First-principles data

crystal, symmetry, functional, static powder d_eff [pm/V], largest zero-frequency second-harmonic coefficient d for co-polarized fields [pm/V]
chalcopyrite silver gallium telluride, -, "r2SCAN, static, by perturbation theory", 162.399, 221.88
chalcopyrite silver gallium diselenide, -, "r2SCAN, static, by perturbation theory", 40.326, 55.10
Hg₂BeTe₃, Cc, "r2SCAN, static, by perturbation theory", 163.14, 243.54